First-principles data

| formula | space group | case | method | remark | result |
|---|---|---|---|---|---|
| cassiterite (stannic oxide) | - | Ga incorporated on the Sn sublattice adjacent to Ga incorporated on the Sn sublattice, most stable configuration of each charge state | DD-r2SCAN | the supercell may bias an open shell's anisotropy; not checked against measurements | linear strain dependence of the formation energy under in-plane biaxial tension on (001), defect charge -1, Fermi level pinned at the valence band edge 69 meV/%; strain coefficient of the formation energy for uniaxial stress along [100], tension positive, charge state q = -1, EF = VBM 14 meV/% |
| monoclinic HfO2 | P21/c | F on O's site next to Nb on Hf's site, in its lowest form at each charge | DD-r2SCAN | the supercell may bias an open shell's anisotropy; not checked against measurements | formation energy sensitivity to equibiaxial tensile strain in the (001) plane for the defect with charge 0, ∂E_form/∂ε -14 meV/%; slope of defect formation energy vs. axial tensile strain, uniaxial stress in the [100] direction, q = 0 -30 meV/% |
| β-gallia | - | N incorporated on the O sublattice adjacent to Zr incorporated on the Ga sublattice, most stable configuration of each charge state | DFT (r2SCAN) | the pair may not be bound; the supercell may bias an open shell's anisotropy; not checked against measurements | linear strain dependence of the formation energy under in-plane biaxial tension on (001), defect charge +1, Fermi level pinned at the valence band edge -221 meV/%; strain coefficient of the formation energy for uniaxial stress along [100], tension positive, charge state q = +1, EF = VBM -53 meV/% |
| alpha-Al2O3 | R-3c | Ga on Al's site next to a vacancy of O, in its lowest form at each charge | DFT (r2SCAN) | the supercell may bias an open shell's anisotropy; not checked against measurements | linear strain dependence of the formation energy under in-plane biaxial tension on (001), defect charge -1, Fermi level pinned at the valence band edge -160 meV/%; strain derivative of the defect formation energy for uniaxial stress along [100] (tensile strain positive), charge state -1, EF at the VBM, minimum over defect orientations -109 meV/%; formation energy change per unit tensile strain under [100] uniaxial stress, highest value over orientations, q = -1, EF at the valence band maximum 21 meV/% |
| cubic Y2O3 | Ia-3 | Hf on Y's site next to N on O's site, in its lowest form at each charge | DD-r2SCAN | the supercell may bias an open shell's anisotropy; unreliable, as a carrier is only weakly bound; not checked against measurements | min. slope of formation energy vs. (001) biaxial tensile strain across orientational variants of the defect, q = -1, EF = VBM 16 meV/%; upper bound over defect orientations of the formation energy change per unit tensile biaxial strain in the (001) plane, charge -1, Fermi level at VBM 29 meV/%; strain derivative of the defect formation energy for uniaxial stress along [110] (tensile strain positive), charge state -1, EF at the VBM, minimum over defect orientations -7 meV/%; formation energy change per unit tensile strain under [110] uniaxial stress, highest value over orientations, q = -1, EF at the valence band maximum 31 meV/% |
| HfSiO4 | I41/amd | B on Si's site next to F on O's site, in its lowest form at each charge | HSEsol | the supercell may bias an open shell's anisotropy; not checked against measurements | linear strain dependence of the formation energy under in-plane biaxial tension on (001), defect charge +1, Fermi level pinned at the valence band edge 27 meV/%; strain derivative of the defect formation energy for uniaxial stress along [100] (tensile strain positive), charge state +1, EF at the VBM, minimum over defect orientations -29 meV/%; formation energy change per unit tensile strain under [100] uniaxial stress, highest value over orientations, q = +1, EF at the valence band maximum 55 meV/% |
| monoclinic zirconium oxide | - | Ca incorporated on the Zr sublattice adjacent to N incorporated on the O sublattice, most stable configuration of each charge state | DD-r2SCAN | the supercell may bias an open shell's anisotropy; not checked against measurements | linear strain dependence of the formation energy under in-plane biaxial tension on (001), defect charge +1, Fermi level pinned at the valence band edge -143 meV/%; strain coefficient of the formation energy for uniaxial stress along [100], tension positive, charge state q = +1, EF = VBM -84 meV/% |
| beta-silicon nitride | - | Si-on-N antisite defect adjacent to Ti incorporated on the Si sublattice, most stable configuration of each charge state | DFT (r2SCAN) | the spin is unsure; the supercell may bias an open shell's anisotropy; not checked against measurements | linear strain dependence of the formation energy under in-plane biaxial tension on (001), defect charge +2, Fermi level pinned at the valence band edge -167 meV/%; strain derivative of the defect formation energy for uniaxial stress along [100] (tensile strain positive), charge state +2, EF at the VBM, minimum over defect orientations -115 meV/%; formation energy change per unit tensile strain under [100] uniaxial stress, highest value over orientations, q = +2, EF at the valence band maximum 65 meV/% |
| MgO (magnesia) | - | B incorporated on the Mg sublattice adjacent to Na incorporated on the Mg sublattice, most stable configuration of each charge state | DD-r2SCAN | the supercell may bias an open shell's anisotropy; not checked against measurements | min. slope of formation energy vs. (001) biaxial tensile strain across orientational variants of the defect, q = -1, EF = VBM -104 meV/%; upper bound over defect orientations of the formation energy change per unit tensile biaxial strain in the (001) plane, charge -1, Fermi level at VBM -95 meV/%; strain derivative of the defect formation energy for uniaxial stress along [110] (tensile strain positive), charge state -1, EF at the VBM, minimum over defect orientations -90 meV/%; formation energy change per unit tensile strain under [110] uniaxial stress, highest value over orientations, q = -1, EF at the valence band maximum 1 meV/% |
| ordered Hf0.5Zr0.5O2 | Pc, no. 7 | Ta incorporated on the Hf sublattice adjacent to Y incorporated on the Zr sublattice, ordered alloy, lowest-energy configuration for each charge state | DFT (r2SCAN) | the supercell may bias an open shell's anisotropy; not checked against measurements | linear strain dependence of the formation energy under in-plane biaxial tension on (001), defect charge -1, Fermi level pinned at the valence band edge -74 meV/%; strain coefficient of the formation energy for uniaxial stress along [100], tension positive, charge state q = -1, EF = VBM 14 meV/% |
| rutile germanium oxide | - | Hg incorporated on the Ge sublattice, most stable configuration of each charge state | DD-r2SCAN | the supercell may bias an open shell's anisotropy; not checked against measurements | formation energy sensitivity to equibiaxial tensile strain in the (001) plane for the defect with charge 0, ∂E_form/∂ε -180 meV/%; slope of defect formation energy vs. axial tensile strain, uniaxial stress in the [100] direction, q = 0 -47 meV/% |
| α-quartz silicon dioxide | P3221, no. 154 | Mg incorporated on the Si sublattice adjacent to Mg incorporated on the Si sublattice, most stable configuration of each charge state | DD-r2SCAN | the supercell may bias an open shell's anisotropy; depends on the cell's size; not checked against measurements | linear strain dependence of the formation energy under in-plane biaxial tension on (001), defect charge -1, Fermi level pinned at the valence band edge -160 meV/%; strain derivative of the defect formation energy for uniaxial stress along [100] (tensile strain positive), charge state -1, EF at the VBM, minimum over defect orientations -85 meV/%; formation energy change per unit tensile strain under [100] uniaxial stress, highest value over orientations, q = -1, EF at the valence band maximum -56 meV/% |
| bixbyite In2O3 | Ia-3 | Mg on In's site next to N on O's site, in its lowest form at each charge | hybrid DFT (HSE06) | the pair may not be bound; the supercell may bias an open shell's anisotropy; not checked against measurements | min. slope of formation energy vs. (001) biaxial tensile strain across orientational variants of the defect, q = -1, EF = VBM -3 meV/%; upper bound over defect orientations of the formation energy change per unit tensile biaxial strain in the (001) plane, charge -1, Fermi level at VBM 15 meV/%; strain derivative of the defect formation energy for uniaxial stress along [110] (tensile strain positive), charge state -1, EF at the VBM, minimum over defect orientations -6 meV/%; formation energy change per unit tensile strain under [110] uniaxial stress, highest value over orientations, q = -1, EF at the valence band maximum 8 meV/% |